[r2SCAN meta-GGA] chalcopyrite BeSiAs2, neutral Si_Be defect, 32-atom host supercell, chemical potentials taken from the elemental phases: formation energy = 2.86 eV
[DFT-LDA] wurtzite ZnSe, neutral V_Se defect, in-plane strain: +2% biaxial, plane: (0001), cell size: 36 atoms, μ_Se at the Se-rich limit: formation energy = 4.26 eV
[PET-OMat-S+D3(BJ) (machine-learned potential)] Cd6SSe5 (space group P3m1), neutral S_Se defect (site 4 of 5), 36-atom host supercell, chemical potentials taken from the elemental phases: formation energy = -0.25 eV
[r2SCAN meta-GGA] W3MoGeSi7 (space group Pmm2), neutral V_Si defect (site 4 of 5), 24-atom host supercell, chemical potentials taken from the elemental phases: formation energy = 2.75 eV
[rev-vdW-DF2] ScGe2SbTe5 (space group P3m1), neutral Sc_Sb defect, 36-atom host supercell, chemical potentials taken from the elemental phases: formation energy = -2.54 eV
[vdW-DF-cx] Pb3ZrTi2O9 (space group P4mm), neutral V_O defect (site 6 of 6), 30-atom host supercell, chemical potentials taken from the elemental phases (remark: doubtful: it includes the strain energy of another functional's geometry): formation energy = 5.46 eV
[SevenNet-0 (machine-learned potential)] YAlO3 (space group Imma), neutral V_O defect (5-fold site), 40-atom host supercell, chemical potentials taken from the elemental phases: formation energy = 8.12 eV
[PET-OMat-S+D3(BJ) (machine-learned potential)] Li5Cl4Br (space group I4/mmm), neutral V_Li defect (next to 6 Cl), 50-atom host supercell, chemical potentials taken from the elemental phases: formation energy = 2.97 eV
[PBE+D3(BJ)] HfTiN2Cl2 (space group Pmm2), neutral V_Cl defect (next to 2 Ti), 24-atom host supercell, chemical potentials taken from the elemental phases: formation energy = 3.20 eV
[vdW-DF-cx] TaNb2Al9 (space group Immm), neutral V_Nb defect, 36-atom host supercell, chemical potentials taken from the elemental phases (remark: doubtful: it includes the strain energy of another functional's geometry): formation energy = 2.44 eV
[PET-OMat-S (machine-learned potential)] Ca3La3Pb2 (space group R-3m), neutral Ca_La defect, 32-atom host supercell, chemical potentials taken from the elemental phases: formation energy = 0.16 eV
[r2SCAN meta-GGA] LiSb (space group P4/mmm), neutral V_Sb defect, 32-atom simulation cell, Li-rich chemical potentials (remark: doubtful): formation energy = -0.62 eV
[RPBE] Nb3Al5 (space group Pmmm), neutral V_Al defect (site 2 of 4), 32-atom simulation cell, Nb-rich chemical potentials (remark: doubtful: it includes the strain energy of another functional's geometry): formation energy = 0.82 eV
[DFT (PBE)] Ge3Si (space group R-3m), neutral Ge interstitial, 32-atom cell, Si-rich: formation energy = 3.01 eV
[PET-OMAD-S (machine-learned potential)] Si3GeSn2 (space group P3m1), neutral Ge_Si defect (next to 3 Si and 1 Sn), 24-atom host supercell, chemical potentials taken from the elemental phases: formation energy = -0.12 eV
[DFT (PBEsol)] NaLiTa2O4 (space group P-3m1), neutral Na-on-Li antisite, under -0.8% of biaxial strain in the (0001) plane, 32-atom cell, from the pure elements (remark: doubtful: it includes the strain energy of another functional's geometry): formation energy = 0.89 eV
[SevenNet-0 (machine-learned potential)] Pt3PdSi4 (space group Pm), neutral V_Si defect (site 1 of 4), 32-atom host supercell, chemical potentials taken from the elemental phases: formation energy = 0.58 eV
[DFT-LDA] TaWMo2P4 (space group Cm), neutral P vacancy (next to 3 Mo, 1 Ta and 2 W), 24-atom cell, from the pure elements (remark: doubtful: it includes the strain energy of another functional's geometry): formation energy = 3.97 eV
[DFT (PBEsol)] CuAlTe2 (space group P-3m1), neutral V_Cu defect, 36-atom host supercell, chemical potentials taken from the elemental phases: formation energy = -0.39 eV
[PET-OMat-S+D3(BJ) (machine-learned potential)] NaKCl2 (space group P4/mmm), neutral K_i defect, 32-atom host supercell, chemical potentials taken from the elemental phases: formation energy = 0.52 eV
[vdW-DF2] C (space group Fmmm), neutral H_i defect, 48-atom host supercell, chemical potentials taken from the elemental phases (remark: doubtful: it includes the strain energy of another functional's geometry): formation energy = 2.62 eV
[r2SCAN meta-GGA] NbWSi4 (space group Cmmm), neutral Nb-on-W antisite, 36-atom cell, from the pure elements: formation energy = -0.32 eV
[MACE-MPA-0 (machine-learned potential)] LiAg3O2 (space group Ibam), neutral V_Li defect, 24-atom host supercell, chemical potentials taken from the elemental phases: formation energy = 2.98 eV
[DFT (PBE)] SnGeSi2O8 (space group C2), neutral O vacancy (site 3 of 4), 24-atom cell, from the pure elements (remark: doubtful: it includes the strain energy of another functional's geometry): formation energy = 3.64 eV